Calculated properties

formula	space group	system	method	remark	result
CaAlSiO₄F	#15	Ti_Al	r2SCAN with HSE06 band edges	-	(-1/-2) CTL below the CBM 0.14 eV
MnRh₃Zn₄	#123	-	r2SCAN with spin–orbit coupling	-	μ_orb of Mn (spins ∥ c) 0.003 Bohr magnetons; orbital moment μ_L of Mn for spins parallel to the a axis 0.019 Bohr magnetons
Ba₂ScRuO₆	#225	-	r2SCAN with spin–orbit coupling	-	μ_orb of Ru (spins ∥ c) -0.014 Bohr magnetons; orbital moment μ_L of Ru for spins parallel to the a axis -0.013 Bohr magnetons
Fe₄₅B₃₀Co₂₅ glass	-	-	r2SCAN	a learned potential made the glass; the density missed its lab check	elastic modulus 176.280 GPa; mean coordination by solid-angle shells 11.815; mean bond length by solid-angle shells 2.387 Å
PbTi₂O₆	#12	Tiᵢ	r2SCAN with HSE06 band edges	further charges may be stable	(+1/0) CTL above the VBM 2.21 eV
CuAl3P2Se2	P-4m2	-	GW (G₀W₀@r2SCAN)	-	calculated band-gap energy 2.16 eV
trigonal SiO₂ (10-10) grown on rhombohedral Sr₂NBr (10-14)	-	-	r2SCAN+rVV10	-	minimum distance across the interface d_min 1.67 Å
NbSe₂–single-layer BiOI interface	-	-	r2SCAN+rVV10 with HSE06 band edges	this method failed a lab check: a barrier's change between two contacts, against spectra	electron injection barrier 0.781 eV
RbCuFe₂Br₈	#12	-	r2SCAN+U+rVV10 shifted to the HSE06 gap	-	direct-transition absorption coefficient α(589 nm) 22 per μm
ZnMnSeS	#160	-	r2SCAN	-	rms vibrational amplitude of zinc in the c direction at 298 K 0.122 Å; √⟨u_⊥c²⟩ of Zn at 298 K 0.116 Å; rms vibrational amplitude of manganese in the c direction at 298 K 0.118 Å; √⟨u_⊥c²⟩ of Mn at 298 K 0.118 Å; rms vibrational amplitude of selenium in the c direction at 298 K 0.107 Å; √⟨u_⊥c²⟩ of Se at 298 K 0.103 Å
Y₂AuGa₃	#8	197Au Mössbauer parameters	r2SCAN	-	electric quadrupole splitting at the gold nucleus 2.07 mm/s; EFG tensor eigenvalue V_zz for Au 18.6 ×10²¹ V/m²; (V_xx − V_yy)/V_zz at the Au site 0.56
amorphous SiO2/largely crystalline HfO2 with an oxide layer of V	-	-	r2SCAN	a learned potential made the glass; the threshold shift missed its lab check	ΔV_T -0.328 V; relative energy per cation (crystalline oxide = 0) -0.179 eV
V5Se4S4	C2/m	-	r2SCAN with spin–orbit coupling	-	S orbital moment for magnetization along the b axis 0.002 Bohr magnetons; S orbital moment for magnetization along [0.51 0 1] 0.000 Bohr magnetons
tetragonal NbP (001) grown on tetragonal Cu₂WS₄ (001)	-	-	r2SCAN+rVV10	this method failed a lab check: work of separation	work of separation 0.41 J/m^2
Ba3IrN3	P63/m	-	r2SCAN	-	unsigned quadrupole coupling constant (QCC) of Ir 71.1 MHz; highest Ir NQR frequency 35.5 MHz
MnCoP2	Pmc21	-	r2SCAN with spin–orbit coupling	-	magnetic anisotropy constant K 0.47 MJ/m³; magnetic anisotropy energy (MAE) 0.14 meV per magnetic atom